Computed values

At the PBEsol level, InSnSb in I4mm, No. 107 (remark: without LO-TO splitting) shows a maximum zone-center phonon frequency (no LO-TO splitting) of 87 cm⁻¹.

According to PBEsol, NiMoF6 in R-3, No. 148 (remark: without LO-TO splitting) has a maximum zone-center phonon frequency (no LO-TO splitting) of 561 cm⁻¹.